First-principles data

[r²SCAN] CaMgZn2Ga in I-4m2, #119: electronic DOS in a window of about ±0.2 eV centered on the Fermi energy = 0.447 states/eV per atom